Computed values

Crystal, Space group, Case, Theory, Result
Al3Ni2Nb, P4/mmm, -, PET-OMat-S (machine-learned potential), lowest optical phonon frequency at Γ (imaginary shown as negative) 123.7 1/cm
BaCu4As2, Cmmm, -, DFT-HSE06, lowest optical phonon frequency at Γ (imaginary shown as negative) -32.33 1/cm
Be3HgS3Se, R3m, -, B3LYP, lowest optical phonon frequency at Γ (imaginary shown as negative) 41.34 1/cm
Ir4PdAuZn6, I4/mmm, -, DFT-r2SCAN, lowest optical phonon frequency at Γ (imaginary shown as negative) 70.14 1/cm
vacancy-ordered double perovskite HfCs2Br6, Fm-3m, on the lattice of Cs2HfCl6, DFT-PBEsol, lowest optical phonon frequency at Γ (imaginary shown as negative) 42.53 1/cm
PbZnCu2S2Se2, Fmm2, on the lattice of Cu2ZnGeS2Se2, PET-OMat-S (machine-learned potential), lowest optical phonon frequency at Γ (imaginary shown as negative) 46.38 1/cm
Pb2GeSn, P3m1, -2.4% biaxial strain in the (0001) plane, DFT (LDA), lowest optical phonon frequency at Γ (imaginary shown as negative) 21.96 1/cm
AlIn3NSb3, Amm2, +4.5% shear strain between [010] and [001], DFT-PBEsol, lowest optical phonon frequency at Γ (imaginary shown as negative) 32.58 1/cm
V3N2, R-3c, -, MACE-MPA-0 (machine-learned potential), lowest optical phonon frequency at Γ (imaginary shown as negative) 147.2 1/cm
AlGaIn3Sb5, R3m, +4.5% shear strain between [0001] and [1-100], PET-OMAD-S (machine-learned potential), lowest optical phonon frequency at Γ (imaginary shown as negative) 22.59 1/cm
La3As2Te, Immm, -, DFT-HSE06, lowest optical phonon frequency at Γ (imaginary shown as negative) 69.86 1/cm
SnMg3S4, P4/mmm, -, DFT-PBEsol, lowest optical phonon frequency at Γ (imaginary shown as negative) 66.06 1/cm
Al4NP2As, Pm, on the lattice of Ga4NP2As, PET-MAD-S 1.6 (machine-learned potential), lowest optical phonon frequency at Γ (imaginary shown as negative) 104.4 1/cm
Tl2ZnSe4, I-4, -, PET-OMAD-S (machine-learned potential), "lowest optical phonon frequency at Γ (imaginary shown as negative) 50.76 1/cm; lattice thermal conductivity (κxx + κyy + κzz)/3 at room temperature 2.201 W/mK; phonon thermal conductivity perpendicular to the c-axis at room temperature 2.254 W/mK; c-axis lattice thermal conductivity at room temperature 2.096 W/mK; isotopically pure lattice thermal conductivity κ_pure at room temperature, averaged over x, y and z 2.229 W/mK"
Ga2N, I41/amd, -, DFT-HSE06, lowest optical phonon frequency at Γ (imaginary shown as negative) -256.1 1/cm
PbZnBeSiAs4, I-4, -, DFT-PBEsol, lowest optical phonon frequency at Γ (imaginary shown as negative) 68.43 1/cm
monoclinic Y2O3, -, +1.5% uniaxial strain along [100], DFT-PBEsol, lowest optical phonon frequency at Γ (imaginary shown as negative) 91.05 1/cm
ordered ScSe0.5Te0.5, P63/mmc, -, DFT-PBEsol, lowest optical phonon frequency at Γ (imaginary shown as negative) 77.97 1/cm; ab-plane electron-phonon resistivity at room temperature 50.22 micro-ohm cm; c-axis ρe-ph at room temperature 27.67 micro-ohm cm; electron-phonon coupling constant λ 0.347; electronic mean free path at room temperature 5.449 nm
HfRuI6, P-31m, -0.75% biaxial strain in the (0001) plane, rVV10, lowest optical phonon frequency at Γ (imaginary shown as negative) -47.90 1/cm
Ga7P3As2Sb2, R3m, -, GFN1-xTB (tight binding), lowest optical phonon frequency at Γ (imaginary shown as negative) 17.07 1/cm
ZrCaP2, R-3m, -, PET-OMAD-S (machine-learned potential), lowest optical phonon frequency at Γ (imaginary shown as negative) 152.8 1/cm
AuNO3, R-3c, -, SevenNet-l3i5 (machine-learned potential), lowest optical phonon frequency at Γ (imaginary shown as negative) -73.56 1/cm
TaScBa2O6, P4/mmm, -, DFT-r2SCAN, lowest optical phonon frequency at Γ (imaginary shown as negative) 52.59 1/cm
Ge4SF6, R3, -, HSE06+D3(BJ), lowest optical phonon frequency at Γ (imaginary shown as negative) 67.31 1/cm
Pd5ZnAs, P4/mmm, on the lattice of MgPd5As, DFT-r2SCAN, lowest optical phonon frequency at Γ (imaginary shown as negative) 79.84 1/cm
ordered In0.6Al0.4As, R3m, at 2 GPa, DFT-HSE06, lowest optical phonon frequency at Γ (imaginary shown as negative) 35.31 1/cm
FeTi3, Immm, -, DFT-r2SCAN, lowest optical phonon frequency at Γ (imaginary shown as negative) 143.2 1/cm
ScPtCuIn, F-43m, on the lattice of ScPtPdIn, MACE-MPA-0 (machine-learned potential), lowest optical phonon frequency at Γ (imaginary shown as negative) 64.60 1/cm
HgS, R3m, -, DFT-PBEsol, lowest optical phonon frequency at Γ (imaginary shown as negative) 23.76 1/cm
Ga6PAs5, P3m1, -, DFT-r2SCAN, "lowest optical phonon frequency at Γ (imaginary shown as negative) 41.05 1/cm; lattice thermal conductivity (κxx + κyy + κzz)/3 at room temperature 31.64 W/mK; phonon thermal conductivity perpendicular to the c-axis at room temperature 35.86 W/mK; isotopically pure lattice thermal conductivity κ_pure at room temperature, averaged over x, y and z 32.29 W/mK"
MoGeSi, Fdd2, -, PET-OMAD-S (machine-learned potential), lowest optical phonon frequency at Γ (imaginary shown as negative) 142.6 1/cm
Ga3AlP2As2, R3m, +3% biaxial strain in the (11-20) plane, DFT-r2SCAN, lowest optical phonon frequency at Γ (imaginary shown as negative) 59.14 1/cm